Relaxed structures from a DFT study of Pd on Al's site in Ga3AlP4 (P-43m)

They can include metastable forms and reference structures, such as a clean host or a free molecule. Learned potentials proposed many of the starting structures, and made any amorphous part.

A periodic cell (Al5Ga18P24Pd, charge -1), relaxed in r2SCAN:
48
Lattice="-5.4595 -5.4595 5.4595 -5.4595 5.4595 5.4595 -5.4595 0 -10.9189" pbc="T T T"
P -6.88 1.38 -6.815
Al -5.51 0.002 -5.479
Ga -8.211 2.835 -5.486
Ga -8.225 -2.833 -5.438
P -6.86 -1.386 -4.111
P -9.574 1.433 -4.119
P -9.511 -4.251 -4.044
Ga -10.892 -2.828 -2.764
Ga -13.553 -0.025 -2.807
Ga -8.214 0.026 -2.767
Ga -2.798 0.006 -2.809
Ga -10.946 2.827 -2.755
Ga -5.47 -2.72 -2.727
P -9.559 -1.372 -1.399
P -4.119 -1.339 -1.382
P -12.254 1.372 -1.399
P -6.833 1.362 -1.377
P -6.781 -4.077 -1.315
P -9.547 4.109 -1.342
Ga -8.192 -2.704 -0.001
Al -10.906 0.006 -0.013
Al -5.477 0.005 0.014
Ga -8.19 2.723 0
P -9.601 -4.079 1.314
P -6.832 4.111 1.341
P -6.824 -1.374 1.398
P -12.263 -1.34 1.382
P -1.423 -1.208 1.417
P -9.548 1.362 1.376
P -4.127 1.372 1.394
Ga -10.91 -2.72 2.726
Ga -5.433 2.827 2.75
Ga -5.487 -2.829 2.761
Ga -13.584 0.007 2.806
Ga -8.167 0.026 2.766
Ga -2.825 -0.02 2.803
P -6.872 -4.251 4.043
P -9.522 -1.383 4.11
P -4.149 -1.431 4.145
P -6.804 1.432 4.117
Ga -8.156 -2.831 5.431
Al -10.872 0.006 5.477
Al -5.46 0.009 5.459
Ga -8.167 2.834 5.482
Pd -5.462 5.426 5.459
P -6.769 -1.432 6.769
P -9.498 1.38 6.816
P -9.498 -1.209 9.499

A periodic cell (Al5Ga18P24Pd, charge -1, atomic moments summing to 1.3 μB), relaxed in r2SCAN:
48
Lattice="-5.4595 -5.4595 5.4595 -5.4595 5.4595 5.4595 -5.4595 0 -10.9189" pbc="T T T"
P -6.816 1.357 -6.831
Ga -8.208 -2.754 -5.456
Al -5.455 0.004 -5.462
Ga -8.177 2.757 -5.499
P -9.583 -4.139 -4.146
P -6.834 -1.358 -4.105
P -9.559 1.405 -4.112
Ga -10.903 -2.767 -2.769
Ga -13.603 -0.015 -2.771
Ga -10.949 2.774 -2.752
Ga -5.466 -2.717 -2.732
Ga -8.203 0.021 -2.748
Ga -2.716 0.014 -2.706
P -6.832 -4.087 -1.372
P -9.558 -1.363 -1.379
P -4.107 -1.358 -1.364
P -14.933 -1.32 -1.418
P -12.277 1.371 -1.377
P -6.826 1.369 -1.367
P -9.551 4.103 -1.37
Ga -8.191 -2.715 -0.002
Al -10.92 0.008 -0.009
Al -5.462 0.006 0.009
Ga -8.19 2.739 -0.001
P -9.549 -4.087 1.37
P -12.274 -1.358 1.363
P -6.824 -1.365 1.379
P -1.443 -1.314 1.413
P -9.553 1.37 1.366
P -4.104 1.37 1.374
P -6.829 4.104 1.369
Ga -10.915 -2.717 2.73
Ga -13.665 0.013 2.703
Ga -8.178 0.021 2.746
Ga -5.43 2.773 2.748
Ga -5.477 -2.768 2.767
Ga -2.776 -0.014 2.768
P -6.802 -4.137 4.146
P -9.548 -1.356 4.104
P -4.127 -1.373 4.124
P -6.821 1.405 4.11
Ga -8.175 -2.752 5.453
Al -10.926 0.006 5.462
Al -5.461 0.014 5.459
Ga -8.199 2.76 5.496
Pd -5.459 5.324 5.453
P -6.793 -1.374 6.793
P -9.562 1.358 6.83

A periodic cell (Al5Ga18P24Pd, charge +1), relaxed in r2SCAN:
48
Lattice="-5.4595 -5.4595 5.4595 -5.4595 5.4595 5.4595 -5.4595 0 -10.9189" pbc="T T T"
P -6.846 1.364 -6.818
Ga -8.212 -2.773 -5.508
Al -5.476 -0.012 -5.452
Ga -8.175 2.771 -5.458
P -9.612 -4.196 -4.189
P -6.867 -1.395 -4.121
P -9.568 1.41 -4.119
P -4.092 1.357 -4.083
Ga -10.953 -2.795 -2.781
Ga -8.212 -0.002 -2.759
Ga -10.919 2.793 -2.759
Ga -2.748 -0.048 -2.725
Ga -5.459 2.716 -2.722
P -14.894 -1.26 -1.45
P -6.848 -4.101 -1.395
P -9.563 -1.409 -1.412
P -4.145 -1.367 -1.376
P -6.839 1.344 -1.371
P -12.272 1.378 -1.414
P -9.559 4.101 -1.362
Ga -8.198 -2.744 -0.008
Al -10.913 -0.008 -0.041
Al -5.488 -0.009 0.024
Ga -8.196 2.714 -0.009
P -6.839 4.106 1.347
P -12.256 -1.363 1.361
P -6.835 -1.41 1.399
P -1.501 -1.256 1.429
P -9.557 1.346 1.351
P -4.129 1.377 1.398
Ga -13.653 -0.05 2.71
Ga -8.189 -0.001 2.74
Ga -10.939 2.714 2.702
Ga -5.482 2.791 2.739
Ga -5.445 -2.795 2.764
Ga -2.832 0.021 2.815
P -9.535 -1.391 4.103
P -4.148 -1.383 4.126
P -6.829 1.407 4.102
P -6.792 -4.194 4.176
Al -10.923 -0.009 5.435
Ga -8.217 2.771 5.444
Pd -5.466 5.229 5.445
Ga -8.191 -2.771 5.488
Al -5.469 0.024 5.452
P -6.792 -1.385 6.774
P -9.551 1.363 6.806
Ga -8.1 0.019 8.085

A periodic cell (Al5Ga18P24Pd, charge +1, atomic moments summing to 1.3 μB), relaxed in r2SCAN:
48
Lattice="-5.4595 -5.4595 5.4595 -5.4595 5.4595 5.4595 -5.4595 0 -10.9189" pbc="T T T"
P -6.848 1.385 -6.813
Ga -8.191 -2.756 -5.482
Al -5.485 -0.003 -5.458
Ga -8.192 2.777 -5.436
P -9.538 -4.158 -4.069
P -6.844 -1.385 -4.099
P -9.556 1.389 -4.104
P -4.112 1.367 -4.108
Ga -2.769 -0.027 -2.774
Ga -10.934 -2.751 -2.734
Ga -8.193 0.001 -2.742
Ga -5.458 2.72 -2.727
Ga -10.888 2.772 -2.74
P -9.545 -1.379 -1.379
P -4.119 -1.35 -1.377
P -14.989 -1.29 -1.385
P -12.268 1.379 -1.39
P -6.831 1.358 -1.369
P -9.551 4.107 -1.348
Ga -8.19 -2.74 -0.002
Al -10.905 0.003 -0.013
Al -5.477 0.002 0.012
Pd -0.004 0.003 0.001
Ga -8.189 2.718 -0.002
P -6.828 4.108 1.347
P -12.261 -1.351 1.374
P -6.834 -1.381 1.379
P -1.394 -1.291 1.388
P -9.547 1.359 1.367
P -4.114 1.378 1.387
Ga -5.446 -2.752 2.731
Ga -8.187 0.002 2.739
Ga -10.921 2.72 2.723
Ga -5.488 2.772 2.735
Ga -13.609 -0.028 2.77
Ga -2.775 0.029 2.771
P -6.85 -4.155 4.072
P -9.54 -1.38 4.095
P -4.113 -1.384 4.111
P -12.27 1.368 4.103
P -6.822 1.389 4.101
Ga -8.184 2.779 5.431
Ga -8.192 -2.752 5.475
Al -10.897 0.001 5.455
Al -5.461 0.013 5.46
P -6.809 -1.383 6.807
P -9.531 1.386 6.813
Ga -8.145 0.029 8.144

A periodic cell (Al5Ga18P24Pd, charge +3), relaxed in r2SCAN:
48
Lattice="-5.4595 -5.4595 5.4595 -5.4595 5.4595 5.4595 -5.4595 0 -10.9189" pbc="T T T"
P -6.84 1.373 -6.815
Ga -8.165 -2.715 -5.526
Al -5.471 -0.015 -5.448
Ga -8.197 2.725 -5.402
P -9.577 -4.125 -4.125
P -6.847 -1.39 -4.099
P -9.557 1.343 -4.1
P -4.095 1.358 -4.095
Ga -2.77 -0.067 -2.759
Ga -10.978 -2.719 -2.72
Ga -8.183 -0.021 -2.727
Ga -10.853 2.727 -2.739
Ga -5.463 2.7 -2.727
P -9.542 -1.397 -1.382
P -4.132 -1.373 -1.375
P -6.831 1.35 -1.37
P -12.279 1.37 -1.391
P -9.56 4.098 -1.36
Ga -8.194 -2.762 -0.01
Al -10.909 -0.014 -0.023
Al -5.485 -0.012 0.007
Pd -0.021 -0.001 0.005
Ga -8.198 2.7 -0.013
P -1.382 -1.358 1.345
P -6.84 4.098 1.343
P -12.263 -1.374 1.355
P -6.845 -1.398 1.365
P -9.557 1.35 1.355
P -4.115 1.373 1.38
Ga -5.421 -2.722 2.701
Ga -13.627 -0.073 2.735
Ga -8.209 -0.027 2.707
Ga -2.752 0.049 2.743
Ga -10.932 2.7 2.706
Ga -5.548 2.727 2.717
P -6.819 -4.127 4.106
P -9.55 -1.391 4.078
P -4.099 -1.373 4.08
P -6.843 1.343 4.082
P -12.303 1.355 4.068
Al -10.927 -0.02 5.427
Ga -8.208 2.718 5.385
Ga -8.225 -2.716 5.505
Al -5.471 -0.002 5.451
P -6.844 -1.366 6.828
P -9.566 1.365 6.804
Ga -8.185 0.056 8.161
P -9.585 -1.333 9.574

A periodic cell (Al5Ga18P24Pd, charge -3), relaxed in r2SCAN:
48
Lattice="-5.4595 -5.4595 5.4595 -5.4595 5.4595 5.4595 -5.4595 0 -10.9189" pbc="T T T"
P -6.824 1.325 -6.861
Al -5.464 0.001 -5.49
Ga -8.221 2.721 -5.544
Ga -8.239 -2.772 -5.41
P -9.59 -4.136 -4.123
P -6.819 -1.348 -4.101
P -9.578 1.367 -4.108
Ga -10.881 -2.775 -2.775
Ga -5.466 -2.712 -2.717
Ga -8.21 0.011 -2.75
Ga -2.71 0.049 -2.719
Ga -11.011 2.724 -2.749
P -4.083 -1.369 -1.364
P -9.575 -1.343 -1.363
P -6.828 1.37 -1.379
P -9.567 4.081 -1.384
P -6.828 -4.087 -1.347
P -12.323 1.329 -1.349
Ga -8.199 -2.697 -0.007
Al -10.953 -0.002 0.004
Al -5.451 0.001 -0.02
Ga -8.199 2.74 -0.006
P -9.574 -4.084 1.331
P -6.824 -1.34 1.348
P -4.074 1.329 1.332
P -12.317 -1.372 1.35
P -9.575 1.369 1.362
P -6.828 4.082 1.369
Ga -10.934 -2.712 2.704
Ga -2.711 -0.098 2.686
Ga -8.192 0.013 2.733
Ga -13.691 0.05 2.696
Ga -5.385 2.721 2.732
Ga -5.515 -2.774 2.755
P -6.809 -4.137 4.099
P -4.117 -1.392 4.101
P -9.58 -1.348 4.087
P -6.821 1.365 4.092
P -4.133 4.095 4.113
Ga -8.157 -2.773 5.389
Pd -5.47 5.44 5.446
Al -10.934 0.004 5.476
Al -5.468 -0.032 5.451
Ga -8.177 2.721 5.525
P -6.818 -1.394 6.797
P -9.57 1.326 6.847
P -6.805 4.093 6.787
Ga -8.224 -0.1 8.216

A periodic cell (Al5Ga18P24Pd, charge -2, atomic moments summing to 0.6 μB), relaxed in r2SCAN:
48
Lattice="-5.4595 -5.4595 5.4595 -5.4595 5.4595 5.4595 -5.4595 0 -10.9189" pbc="T T T"
P -6.857 1.348 -6.843
Al -5.493 -0.006 -5.492
Ga -8.217 2.774 -5.519
Ga -8.237 -2.807 -5.428
P -9.55 -4.193 -4.078
P -6.843 -1.375 -4.112
P -9.577 1.391 -4.121
P -4.133 1.366 -4.143
Ga -10.891 -2.802 -2.77
Ga -8.217 0.009 -2.764
Ga -2.759 0.021 -2.771
Ga -10.978 2.762 -2.755
Ga -5.474 -2.724 -2.724
P -9.569 -1.363 -1.382
P -4.103 -1.361 -1.38
P -12.29 1.344 -1.374
P -6.834 1.357 -1.384
P -9.561 4.084 -1.365
P -6.81 -4.093 -1.334
Ga -8.2 -2.711 -0.007
Al -10.932 -0.005 -0.005
Al -5.467 -0.005 -0.01
Ga -8.197 2.721 -0.007
P -12.293 -1.362 1.367
P -6.83 -1.362 1.366
P -1.388 -1.3 1.378
P -4.106 1.345 1.356
P -9.566 1.36 1.368
P -6.835 4.085 1.353
Ga -10.924 -2.727 2.71
Ga -2.773 -0.063 2.74
Ga -8.185 0.01 2.745
Ga -5.415 2.762 2.738
Ga -5.507 -2.803 2.752
Ga -13.642 0.02 2.752
P -6.854 -4.189 4.059
P -9.56 -1.37 4.095
P -4.138 -1.415 4.118
P -6.82 1.39 4.101
Ga -8.164 -2.801 5.405
Pd -5.471 5.439 5.447
Al -10.909 -0.002 5.477
Al -5.47 -0.018 5.451
Ga -8.174 2.774 5.501
P -6.8 -1.416 6.782
P -9.538 1.35 6.825
Ga -8.163 -0.064 8.16
P -9.545 -1.301 9.525

A periodic cell (Al5Ga18P24Pd, atomic moments summing to 0.6 μB), relaxed in r2SCAN:
48
Lattice="-5.4595 -5.4595 5.4595 -5.4595 5.4595 5.4595 -5.4595 0 -10.9189" pbc="T T T"
P -6.858 1.369 -6.818
Ga -8.23 -2.803 -5.476
Al -5.493 -0.011 -5.464
Ga -8.192 2.794 -5.477
P -9.59 -4.224 -4.133
P -6.868 -1.397 -4.12
P -9.572 1.415 -4.122
P -4.113 1.358 -4.108
Ga -10.927 -2.806 -2.776
Ga -8.214 0.006 -2.765
Ga -2.757 -0.022 -2.757
Ga -10.933 2.797 -2.752
Ga -5.459 2.72 -2.732
P -9.562 -1.396 -1.407
P -4.132 -1.358 -1.385
P -6.839 1.348 -1.376
P -12.268 1.372 -1.401
P -9.558 4.101 -1.355
Ga -8.198 -2.736 -0.008
Al -10.912 -0.01 -0.028
Al -5.485 -0.011 0.013
Ga -8.196 2.715 -0.009
P -6.838 4.103 1.339
P -12.266 -1.357 1.369
P -6.837 -1.396 1.391
P -1.481 -1.254 1.446
P -9.557 1.351 1.359
P -4.131 1.37 1.387
Ga -13.642 -0.022 2.737
Ga -8.187 0.006 2.748
Ga -10.939 2.721 2.713
Ga -5.465 2.796 2.733
Ga -5.472 -2.805 2.758
Ga -2.837 0.01 2.815
P -6.815 -4.222 4.116
P -9.534 -1.395 4.104
P -4.153 -1.403 4.132
P -12.287 1.359 4.089
P -6.825 1.414 4.104
Al -10.906 -0.006 5.448
Pd -5.47 5.234 5.448
Ga -8.172 -2.803 5.456
Al -5.47 0.017 5.452
Ga -8.202 2.794 5.459
P -6.787 -1.405 6.768
P -9.538 1.37 6.806
Ga -8.097 0.008 8.088
P -9.455 -1.257 9.454

A periodic cell (Al5Ga18P24Pd, atomic moments summing to 1.9 μB), relaxed in r2SCAN:
48
Lattice="-5.4595 -5.4595 5.4595 -5.4595 5.4595 5.4595 -5.4595 0 -10.9189" pbc="T T T"
P -6.827 1.37 -6.827
Ga -8.191 -2.729 -5.466
Al -5.461 0.007 -5.46
Ga -8.195 2.736 -5.456
P -9.554 -4.091 -4.093
P -6.824 -1.361 -4.096
P -9.552 1.365 -4.094
Ga -10.925 -2.729 -2.735
Ga -5.459 -2.726 -2.731
Ga -8.186 0.001 -2.73
Ga -2.728 -0.003 -2.73
Ga -10.911 2.735 -2.734
P -6.827 -4.089 -1.368
P -9.554 -1.361 -1.364
P -4.099 -1.359 -1.363
P -12.288 1.37 -1.369
P -6.822 1.368 -1.366
P -9.555 4.101 -1.362
Ga -8.19 -2.727 -0.002
Al -10.922 0.007 -0.003
Al -5.459 0.007 0.003
Pd -0.006 0.001 0.003
Ga -8.19 2.731 -0.002
P -9.553 -4.088 1.364
P -12.28 -1.36 1.363
P -6.826 -1.363 1.362
P -1.373 -1.369 1.37
P -9.556 1.369 1.363
P -4.093 1.371 1.368
P -6.825 4.101 1.359
Ga -10.92 -2.727 2.728
Ga -5.453 -2.729 2.73
Ga -13.651 -0.003 2.725
Ga -8.193 0.001 2.726
Ga -2.729 0.001 2.727
Ga -5.469 2.737 2.732
P -6.825 -4.09 4.089
P -9.555 -1.361 4.093
P -4.096 -1.363 4.096
P -6.827 1.365 4.092
Ga -8.188 -2.729 5.461
Al -10.92 0.006 5.458
Al -5.461 0.004 5.459
Ga -8.186 2.734 5.453
P -6.826 -1.362 6.822
P -9.555 1.369 6.825
Ga -8.192 0.003 8.189
P -9.555 -1.361 9.553

A periodic cell (Al5Ga18P24Pd, charge +2, atomic moments summing to 0.6 μB), relaxed in r2SCAN:
48
Lattice="-5.4595 -5.4595 5.4595 -5.4595 5.4595 5.4595 -5.4595 0 -10.9189" pbc="T T T"
P -6.835 1.365 -6.823
Ga -8.189 -2.741 -5.52
Al -5.469 -0.017 -5.453
Ga -8.176 2.734 -5.43
P -9.589 -4.151 -4.151
P -6.856 -1.393 -4.114
P -9.556 1.37 -4.11
P -4.094 1.356 -4.089
Ga -10.963 -2.751 -2.751
Ga -10.878 2.752 -2.752
Ga -2.762 -0.058 -2.738
Ga -8.191 -0.015 -2.741
Ga -5.46 2.71 -2.725
P -9.552 -1.4 -1.395
P -4.142 -1.373 -1.375
P -14.962 -1.318 -1.394
P -6.834 1.349 -1.37
P -12.277 1.375 -1.403
P -9.556 4.097 -1.365
Ga -8.197 -2.753 -0.009
Al -10.91 -0.009 -0.031
Al -5.488 -0.01 0.014
Ga -8.196 2.708 -0.009
P -12.259 -1.372 1.355
P -6.844 -1.401 1.38
P -1.44 -1.317 1.383
P -9.557 1.349 1.353
P -4.123 1.375 1.385
P -6.84 4.101 1.351
Ga -5.436 -2.752 2.732
Ga -13.636 -0.063 2.72
Ga -8.202 -0.014 2.725
Ga -10.937 2.707 2.703
Ga -5.518 2.751 2.73
Ga -2.787 0.038 2.77
P -6.819 -4.147 4.14
P -9.548 -1.386 4.093
P -4.12 -1.374 4.098
P -12.306 1.357 4.066
P -6.84 1.372 4.095
Al -10.93 -0.012 5.435
Ga -8.219 2.739 5.412
Ga -8.215 -2.736 5.496
Al -5.47 0.01 5.453
Pd -5.472 5.372 5.451
P -6.821 -1.374 6.803
P -9.562 1.363 6.812
Ga -8.148 0.035 8.131

A periodic cell (Al11Ga36P48Pd, charge -1, atomic moments summing to 1.3 μB), relaxed in r2SCAN:
96
Lattice="5.4595 10.9189 5.4595 5.4595 5.4595 -10.9189 -5.4595 10.9189 -5.4595" pbc="T T T"
P 1.373 15.001 -12.284
Ga 2.728 13.633 -10.921
Al 0.004 16.361 -10.925
Ga 2.733 19.106 -10.919
Al 5.459 21.848 -10.917
P 4.105 9.515 -9.564
P 1.369 12.265 -9.552
P -1.362 15.002 -9.552
P 4.093 15.003 -9.556
P 1.36 17.738 -9.558
P 4.086 20.483 -9.555
Ga 5.499 8.139 -8.215
Ga 2.744 10.888 -8.199
Ga -0.001 13.63 -8.184
Ga 5.462 13.639 -8.188
Ga 2.732 16.375 -8.192
Ga -0.003 19.1 -8.189
Ga 5.451 19.108 -8.196
Ga 2.726 21.847 -8.188
Ga 5.441 24.595 -8.214
P 9.492 17.703 -6.867
P 4.105 6.813 -6.829
P 1.368 9.543 -6.824
P 6.827 9.551 -6.83
P -1.364 12.271 -6.817
P 4.096 12.269 -6.827
P 1.364 15.011 -6.828
P 6.824 15.013 -6.837
P 4.094 17.739 -6.821
P 1.361 20.472 -6.827
P 6.809 20.477 -6.829
P 4.091 23.212 -6.823
Ga 2.735 8.17 -5.464
Al -0.003 10.9 -5.456
Al 5.464 10.908 -5.461
Ga 2.73 13.64 -5.463
Al 0.002 16.373 -5.453
Al 5.465 16.368 -5.463
Ga 2.73 19.108 -5.456
Ga 8.192 19.081 -5.499
Al 5.448 21.838 -5.465
Ga -2.743 13.604 -5.426
Ga 8.213 13.683 -5.447
P 1.367 6.807 -4.093
P -1.361 9.541 -4.086
P 4.09 9.549 -4.097
P -4.042 12.21 -4.056
P 1.36 12.278 -4.1
P 6.823 12.288 -4.105
P -1.364 15.012 -4.094
P 4.092 15.01 -4.098
P 9.595 15.054 -4.132
P 6.826 17.738 -4.104
P 1.354 17.755 -4.095
P 4.09 20.477 -4.089
Ga 8.216 16.364 -2.759
Ga 2.721 5.429 -2.718
Ga 0.003 8.175 -2.731
Ga -2.692 10.921 -2.695
Ga 2.728 10.916 -2.728
Ga 0.003 13.65 -2.726
Ga 5.463 13.645 -2.731
Ga -2.724 16.381 -2.727
Ga 2.729 16.386 -2.737
Ga 0.013 19.146 -2.696
Ga 5.462 19.099 -2.738
Ga 2.703 21.821 -2.699
P 1.357 4.055 -1.359
P -1.359 6.809 -1.363
P 4.093 6.808 -1.367
P 1.366 9.545 -1.367
P 4.097 12.282 -1.365
P 1.367 15.025 -1.369
P 6.83 15.015 -1.371
P 4.101 17.74 -1.368
P -1.365 17.753 -1.363
P -1.337 12.287 -1.34
P 1.342 20.504 -1.312
Pd -0.002 0.098 -0.007
Al 0.002 5.429 -0.002
Ga 2.734 8.179 0.001
Al -0.001 10.909 -0.002
Al 5.455 10.91 0.008
Ga 2.725 13.65 -0.002
Ga 8.179 13.64 0.007
Al 5.457 16.37 -0.005
Ga 2.717 19.124 -0.015
P 1.332 12.291 1.332
P 1.359 6.814 1.356
P 4.084 9.552 1.365
P 6.816 12.277 1.372
P 4.094 15.011 1.363
P 1.364 17.752 1.364
Ga 2.698 10.944 2.697
Ga 5.417 13.607 2.749
Ga 2.722 16.377 2.723

A periodic cell (Al11Ga36P48Pd, charge +1), relaxed in r2SCAN with forces of up to 0.14 eV/Å left:
96
Lattice="5.4595 10.9189 5.4595 5.4595 5.4595 -10.9189 -5.4595 10.9189 -5.4595" pbc="T T T"
Ga 0.019 13.708 -13.672
P 1.386 15.007 -12.26
P 4.087 23.221 -12.283
Al -0.01 10.943 -10.924
Ga 2.739 13.628 -10.904
Al 0.012 16.366 -10.903
Al 5.461 16.363 -10.916
Ga 2.734 19.109 -10.909
Al 5.456 21.857 -10.919
P 4.108 9.506 -9.566
P 1.365 17.746 -9.552
P 6.779 17.775 -9.597
P 4.085 20.498 -9.557
P 1.373 12.267 -9.543
P -1.36 15.001 -9.544
P 4.089 15.01 -9.55
Ga 8.105 16.387 -8.271
Ga 2.732 5.509 -8.201
Ga 5.472 8.134 -8.201
Ga -0.011 8.21 -8.189
Ga 2.742 10.889 -8.192
Ga 8.183 10.924 -8.192
Ga -2.743 10.973 -8.181
Ga 0.016 13.649 -8.181
Ga 5.447 13.633 -8.196
Ga 2.728 16.382 -8.187
Ga 5.439 19.121 -8.195
Ga 2.723 21.862 -8.2
P 6.8 15.027 -6.851
P 9.478 17.645 -6.895
P 4.106 6.813 -6.809
P 1.373 9.543 -6.82
P 6.834 9.536 -6.839
P -1.343 12.275 -6.813
P 4.093 12.272 -6.828
P 1.366 15.026 -6.812
P 4.082 17.757 -6.822
P 1.358 20.487 -6.838
P 6.817 20.472 -6.83
P 4.09 23.237 -6.846
Ga 2.731 2.75 -5.467
Al -0.004 5.479 -5.465
Al 5.468 10.918 -5.473
Ga 2.727 13.646 -5.462
Ga 8.202 13.71 -5.49
Al 5.442 16.381 -5.47
Ga 2.711 19.123 -5.463
Ga 8.182 19.084 -5.479
Ga -2.742 8.243 -5.436
Ga 2.739 8.187 -5.449
Al 0.017 10.907 -5.445
Ga -2.727 13.601 -5.446
Al -0.013 16.385 -5.444
P 1.38 6.805 -4.089
P -1.336 9.546 -4.068
P 4.103 9.562 -4.093
P 1.366 12.288 -4.094
P 6.836 12.319 -4.116
P -1.375 15.001 -4.08
P 4.079 15.029 -4.101
P 9.605 15.103 -4.149
P 1.342 17.785 -4.074
P 6.804 17.751 -4.105
P 4.066 20.489 -4.088
P -4.012 12.148 -4.024
Ga 2.731 5.429 -2.715
Ga -2.732 5.471 -2.732
Ga 0.022 8.163 -2.719
Ga 5.456 8.186 -2.731
Ga 2.73 10.921 -2.731
Ga 0.01 13.649 -2.721
Ga 5.45 13.661 -2.745
Ga 2.717 16.403 -2.732
Ga -0.038 19.174 -2.702
Ga -2.642 10.897 -2.643
P 1.359 4.045 -1.35
P -1.355 6.808 -1.356
P 4.09 6.815 -1.365
P 1.368 9.551 -1.369
P 4.093 12.296 -1.375
P 1.362 15.038 -1.369
P 6.827 15.023 -1.389
P 4.077 17.774 -1.367
P -1.324 12.3 -1.322
P 1.317 20.562 -1.298
Pd 0.002 0.165 0.001
Al 0.004 5.43 0.001
Ga 2.723 8.177 -0.01
Al 5.446 10.921 -0.016
Ga 2.723 13.66 -0.016
P 4.067 9.567 1.344
P 6.811 12.291 1.345
P 1.356 6.817 1.356
P 4.091 15.01 1.363
P 1.362 17.761 1.364
Ga 5.443 13.622 2.729

A periodic cell (Al11Ga36P48Pd, charge -3), relaxed in r2SCAN:
96
Lattice="5.4595 10.9189 5.4595 5.4595 5.4595 -10.9189 -5.4595 10.9189 -5.4595" pbc="T T T"
P 1.353 15.005 -12.313
Ga 2.713 13.644 -10.942
Al -0.009 16.352 -10.938
Ga 2.738 19.107 -10.926
P 4.102 9.518 -9.565
P 1.363 12.265 -9.565
P -1.376 14.992 -9.556
P 4.093 14.996 -9.562
P 1.361 17.727 -9.57
P 4.088 20.474 -9.553
Ga 5.527 8.144 -8.221
Ga 2.743 10.887 -8.211
Ga -0.023 13.606 -8.188
Ga 5.479 13.646 -8.18
Ga 2.73 16.364 -8.195
Ga -0.001 19.086 -8.188
Ga 5.466 19.101 -8.204
Ga 2.719 21.828 -8.174
Ga 5.387 24.578 -8.222
P 4.102 6.799 -6.851
P 1.364 9.533 -6.838
P 6.827 9.566 -6.813
P -1.389 12.259 -6.819
P 4.099 12.265 -6.831
P 1.362 14.982 -6.841
P 6.852 14.998 -6.822
P 4.112 17.718 -6.836
P 1.363 20.445 -6.817
P 6.815 20.475 -6.84
P 4.084 23.174 -6.798
Ga 2.732 8.146 -5.485
Al -0.018 10.893 -5.47
Ga 2.732 13.626 -5.461
Al 0.016 16.357 -5.466
Al 5.486 16.352 -5.462
Ga 2.752 19.078 -5.46
Ga 8.224 19.06 -5.532
Al 5.456 21.806 -5.472
Al 5.455 10.898 -5.446
Ga -2.76 13.604 -5.394
Ga 8.223 13.66 -5.391
Ga 2.699 24.518 -5.439
P 1.355 6.806 -4.099
P -1.392 9.546 -4.108
P 4.079 9.523 -4.101
P -4.125 12.241 -4.128
P 1.351 12.268 -4.1
P 6.799 12.253 -4.086
P -1.351 15.026 -4.094
P 4.105 14.985 -4.099
P 9.579 15.025 -4.122
P 1.378 17.712 -4.123
P 6.859 17.712 -4.114
P 4.124 20.441 -4.111
Ga -2.769 10.967 -2.769
Ga 8.218 16.288 -2.76
Ga 5.481 19.059 -2.762
Ga 2.71 5.428 -2.718
Ga -0.022 8.185 -2.748
Ga 2.725 10.905 -2.731
Ga -0.006 13.648 -2.723
Ga 5.463 13.619 -2.71
Ga -2.704 16.386 -2.705
Ga 2.746 16.368 -2.742
Ga 0.073 19.12 -2.701
Ga 2.704 21.747 -2.705
P 1.356 4.058 -1.361
P -1.369 6.806 -1.371
P 4.09 6.805 -1.362
P 1.36 9.537 -1.369
P -1.355 12.272 -1.357
P 4.085 12.259 -1.351
P 1.367 15.015 -1.373
P 4.122 17.715 -1.378
P -1.351 17.759 -1.355
P 6.813 14.982 -1.339
P 1.342 20.485 -1.345
Ga 2.698 19.12 -0.074
Al -0.001 5.429 -0.003
Ga 2.741 8.187 0.018
Al -0.002 10.917 -0.004
Al 5.459 10.893 0.023
Ga 2.716 13.641 0.004
Al 5.449 16.346 -0.006
Al 0.001 16.384 0
Pd 0.003 21.82 -0.002
P 1.351 12.266 1.349
P 1.366 6.806 1.363
P 4.101 9.539 1.389
P 6.808 12.253 1.398
P 4.08 15.016 1.351
P 1.352 17.761 1.35
Ga 2.705 16.377 2.703
Ga 2.768 10.964 2.766
Ga 5.387 13.601 2.762
P 4.127 12.234 4.124
